{"formula": "a-InGaZnO (In:Ga:Zn = 10:1:1)", "case": "metal atom (of those within 4 Å) whose 1s level changes most at interstitial H (charge +1)", "xc": "r2SCAN ΔSCF", "remark": "not checked against measurements; a learned potential made the glass; some sites aren't minima in HSE06; some sites include a lasting rearrangement of the glass", "1-standard-deviation spread of the In 3d XPS chemical shift over the 22 sites at which that atom is indium [eV]": 0.27}